Simulation summary

zinc-blende GaSb [F-43m, #216], H–vacancy complex (H<sub>i</sub>–V<sub>Sb</sub>), charge 0, atom: Ga with 3 Sb at 2.61 Å, 3.1 Å from the defect by HSE06 ΔSCF on r2SCAN geometries (remark: such values missed their lab check, which had only other elements; one k-point can split like atoms by about 0.3 eV) → change in gallium 2p binding energy from its perfect-crystal value 0.45 eV
a-In-Ga-O (cation ratio In:Ga = 1:1), Ga atom (with a share of the trapped electrons; neighbours O at 1.89, 1.92 and 1.94 Å; nearest metal In at 2.60 Å; 1.66 Å from the defect) at an O vacancy with one H 2.1 Å away (charge -1; as H on metal; the missing O was bonded to 3 Ga; the metals nearest to the vacant site are Ga at 1.7 Å, In at 1.7 Å, Ga at 2.7 Å, Ga at 3.3 Å and Ga at 3.4 Å) by r2SCAN ΔSCF (remark: not checked against measurements; a learned potential made the glass; metals trap two of the electrons, and in HSE06 such forms are almost never as stable as charge +1; includes a lasting rearrangement of the glass; without the cell's charged background, about 0.2 eV higher per unit of positive charge) → Ga 2p core-level shift (CLS) from the mean Ga binding energy in the pristine film -0.07 eV
amorphous In<sub>3</sub>GaZn<sub>2</sub>O<sub>8</sub> capped with amorphous HfO<sub>2</sub>, Ga atom (bonded to 3 O at 1.85 to 1.97 Å and 1 Zn at 2.48 Å; 1.4 Å from the defect's centre; 1.1 Å into the amorphous In3GaZn2O8 from the interface) at an O vacancy (charge 0; 0.5 Å into the amorphous In3GaZn2O8 from the interface) in a stack by PBEsol ΔSCF on HSE06 geometries (remark: atoms' shifts narrowly missed their lab check; one small model of the interface) → ΔE<sub>B</sub>(Ga 2p) relative to the same atom in the defect-free system -0.21 eV, Ga 2p core-level shift in the initial-state approximation, with respect to the same atom in the absence of the defect 0.34 eV, final-state relaxation contribution to the Ga 2p BE shift vs. the same atom with no defect -0.55 eV
a-In-Ga-O (cation ratio In:Ga = 1:2), Ga atom (neighbours O at 1.80, 1.83 and 1.85 Å; H at 1.70 Å; nearest metal Ga at 3.03 Å; 1.7 Å from the defect) at an O vacancy holding one H (charge +1; as H on metal; the missing O was bonded to 1 In and 3 Ga; nearest metals Ga at 1.9 Å, Ga at 1.9 Å, Ga at 2.4 Å, In at 2.7 Å and Ga at 3.2 Å) by r2SCAN ΔSCF (remark: not checked against measurements; a learned potential made the glass; without the cell's charged background, about 0.2 eV higher per unit of positive charge) → Ga 2p core-level shift (CLS) from the mean Ga binding energy in the pristine film -0.03 eV
amorphous mixed oxide of indium, gallium and zinc in the atomic proportions 3:1:2, Ga atom (with a share of the trapped electrons; neighbours O at 1.90, 1.91 and 1.92 Å; nearest metal In at 2.63 Å; 1.53 Å from the defect) at an O vacancy with one H 2.8 Å away (charge -1; as H on metal; the missing O was bonded to 1 In, 1 Ga and 2 Zn; the metals nearest to the vacant site are Ga at 1.5 Å, In at 1.8 Å, Zn at 2.7 Å, Zn at 2.9 Å and Zn at 3.0 Å) by LAK ΔSCF on r2SCAN geometries (remark: not checked against measurements; a learned potential made the glass; it may ionize in a larger cell; metals trap two of the electrons, and in HSE06 such forms are almost never as stable as charge +1; without the cell's charged background, about 0.2 eV higher per unit of positive charge) → Ga 2p core-level shift (CLS) from the mean Ga binding energy in the pristine film -0.72 eV
4H-SiC, Ga–Be complex (Ga<sub>Si</sub>–Be<sub>Si</sub>), 4H polytype, charge -1, on the Si site with 4 C at 1.89 to 1.90 Å, atom: Ga with 4 C at 1.98 to 2.06 Å, part of the defect by r2SCAN ΔSCF (remark: such values missed their lab check, which had only other elements; the ground state's spin is unsure) → Ga 2p core-level shift with respect to Ga_Si in the -1 charge state 0.20 eV, initial-state term of ΔE<sub>B</sub>(Ga 2p) (reference: Ga on the Si site, defect charge -1) 0.40 eV, final-state contribution to the Ga 2p core-level shift relative to Ga on the Si site in charge state -1 -0.20 eV
a-In-Ga-O (cation ratio In:Ga = 1:5), Ga atom (neighbours O at 1.90, 1.91, 1.92, 1.93 and 1.96 Å; nearest metal Ga at 2.89 Å), quenched, defect-free, sample ID 8 by r2SCAN ΔSCF (remark: not checked against measurements; a learned potential made the glass) → Ga 2p core-level shift (CLS) from the mean Ga binding energy in the pristine film -0.24 eV
amorphous HfO2 on amorphous InGa3Zn2O8, Ga atom (bonded to 3 O at 1.80 to 1.95 Å and 1 N at 1.92 Å; bonded to the added N; 1.9 Å into the amorphous InGa3Zn2O8 from the interface) at an O vacancy with 2 N in place of 2 O beside it (charge +6; 0.5 Å into the amorphous InGa3Zn2O8 from the interface) in a stack by PBEsol ΔSCF on HSE06 geometries (remark: atoms' shifts narrowly missed their lab check; one small model of the interface; includes a wider rearrangement of the stack; an unsure alignment; atoms move off their sites; the defect has rebonded away from its first site) → Ga 2p CLS vs. mean BE inside defect-free a-InGa<sub>3</sub>Zn<sub>2</sub>O<sub>8</sub> 0.54 eV, Ga 2p ΔBE (initial-state part, ref. mean BE inside a-InGa<sub>3</sub>Zn<sub>2</sub>O<sub>8</sub> without the defect) 0.74 eV, Ga 2p binding energy shift arising from final-state effects, relative to the average line inside the amorphous InGa<sub>3</sub>Zn<sub>2</sub>O<sub>8</sub> in the absence of the defect -0.20 eV
zinc-blende GaP, H–vacancy complex (H<sub>i</sub>–V<sub>P</sub>), charge 0, atom: Ga with 3 P at 2.38 to 2.56 Å and 1 Ga at 2.81 Å, 2.0 Å from the defect by HSE06 ΔSCF on r2SCAN geometries (remark: such values missed their lab check, which had only other elements; one k-point can split like atoms by about 0.3 eV) → change in gallium 2p binding energy from its perfect-crystal value -0.24 eV
amorphous mixed oxide of indium, gallium and zinc in the atomic proportions 1:1:4, Ga atom (neighbours O at 1.81, 1.82, 1.85 and 1.87 Å; nearest metal Zn at 3.10 Å), quenched, defect-free, sample ID 6 by LAK ΔSCF on r2SCAN geometries (remark: not checked against measurements; a learned potential made the glass) → Ga 2p core-level shift (CLS) from the mean Ga binding energy in the pristine film -0.41 eV
a-Ga-Zn-O (cation ratio Ga:Zn = 1:1), Ga atom (with a share of the trapped electrons; neighbours O at 1.86, 1.97 and 2.11 Å; nearest metal Zn at 2.59 Å; 1.55 Å from the defect) at an O vacancy (charge 0; the missing O was bonded to 2 Ga and 1 Zn; nearest metals Ga at 1.6 Å, Zn at 1.7 Å, Ga at 2.8 Å, Zn at 3.0 Å and Ga at 3.2 Å) by HSE06 ΔSCF on r2SCAN geometries (remark: not checked against measurements; a learned potential made the glass) → Ga 2p core-level shift (CLS) from the mean Ga binding energy in the pristine film -0.43 eV
a-In-Ga-O (cation ratio In:Ga = 2:1), Ga atom (neighbours O at 1.94, 1.95, 1.98, 1.98 and 1.99 Å; H at 1.83 Å; nearest metal In at 2.86 Å; 1.83 Å from the defect) at an O vacancy holding one H (charge +1; as H on metal; the missing O was bonded to 2 In and 1 Ga; nearest metals In at 1.9 Å, Ga at 2.0 Å, In at 2.5 Å, In at 3.4 Å and In at 3.4 Å) by LAK ΔSCF on r2SCAN geometries (remark: not checked against measurements; a learned potential made the glass; without the cell's charged background, about 0.2 eV higher per unit of positive charge) → Ga 2p core-level shift (CLS) from the mean Ga binding energy in the pristine film -0.33 eV
wurtzite GaN [P6<sub>3</sub>mc, #186], Zn–S complex (Zn<sub>Ga</sub>–S<sub>N</sub>), charge 0, atom: Ga with 3 N at 1.92 Å and 1 S at 2.23 Å, 2.2 Å from the defect by PBEsol ΔSCF on r2SCAN geometries (remark: such values missed their lab check, which had only other elements) → change in gallium 2p binding energy from its perfect-crystal value 0.30 eV
β-Ga<sub>2</sub>O<sub>3</sub>, vacancy–Zn complex (V<sub>O</sub>–Zn<sub>Ga</sub>), charge -1, on the O site with 3 Ga at 1.84 to 1.94 Å and the Ga site with 6 O at 1.94 to 2.07 Å, atom: Ga with 3 O at 1.89 to 1.94 Å and 1 Ga at 2.49 Å, 1.6 Å from the defect by PBEsol ΔSCF on r2SCAN geometries (remark: such values missed their lab check, which had only other elements) → gallium 2p core-electron binding energy minus its value at the same site in the defect-free lattice -0.65 eV, Ga 2p core-level binding energy shift relative to the average over Ga sites in the perfect crystal -0.58 eV
amorphous Ga-Zn oxide (Ga:Zn = 1:2), Ga atom (neighbours O at 1.85, 1.86 and 1.93 Å; H at 1.54 Å; nearest metal Ga at 3.03 Å; 1.54 Å from the defect) at an O vacancy holding one H (charge -1; as H on metal; the missing O was bonded to 1 Ga and 3 Zn; nearest metals Zn at 1.8 Å, Zn at 1.9 Å, Zn at 1.9 Å, Ga at 2.3 Å and Zn at 3.2 Å) by HSE06 ΔSCF on r2SCAN geometries (remark: not checked against measurements; a learned potential made the glass; metals trap two of the electrons, and in HSE06 such forms are almost never as stable as charge +1; without the cell's charged background, about 0.2 eV higher per unit of positive charge) → Ga 2p core-level shift (CLS) from the mean Ga binding energy in the pristine film -0.36 eV
amorphous mixed oxide of indium, gallium and zinc in the atomic proportions 1:1:2, Ga atom (with a share of the trapped electrons; neighbours O at 1.85, 1.90 and 1.92 Å; nearest metal Zn at 2.57 Å; 1.43 Å from the defect) at an O vacancy (charge 0; the missing O was bonded to 1 Ga and 3 Zn; nearest metals Ga at 1.4 Å, Zn at 1.7 Å, Zn at 1.7 Å, Zn at 2.3 Å and Zn at 3.3 Å) by LAK ΔSCF on r2SCAN geometries (remark: not checked against measurements; a learned potential made the glass) → Ga 2p core-level shift (CLS) from the mean Ga binding energy in the pristine film -0.37 eV